DFT results

MnFeAs (space group P-62m), (10-10) surface, 10.7 Å film by r²SCAN+rVV10 => calculated band-gap energy 0.00 eV